Computed values

[PBEsol] Hf2CN [R-3m, No. 166], neutral Hf vacancy defect (VHf), 52-atom host supercell: average displacement of first-nearest-neighbor atoms away from the defect site = 0.096 Å, maximum displacement of a host atom from its unrelaxed position = 0.114 Å